Simulation summary

| Compound | Symmetry | Functional | Hole mass (harmonic mean over directions) [m_e] |
|---|---|---|---|
| Cs2SnGeF2Br4 | Pm, #6 | LDA | 0.840 |